Simulation summary

monoclinic HfO2 in P2_1/c, monoclinic, niobium–fluorine complex (Nb_Hf–F_i), charge -1, spin 1/2, about C1 symmetry, nucleus: F with 2 Hf at 2.14 to 2.25 Å, 4 O at 2.26 to 2.46 Å and 1 Nb at 2.50 Å, part of the defect, 2.5 Å from the atom with the most spin / HSE06 (remark: in a test radical the isotropic part was over 25% off the all-electron value) / principal ¹⁹F hyperfine value (smallest in size) 1.12 MHz / principal ¹⁹F hyperfine value (middle in size) -1.80 MHz / principal ¹⁹F hyperfine value (largest in size) 15.2 MHz / core-polarization part of the isotropic ¹⁹F hyperfine coupling -0.13 MHz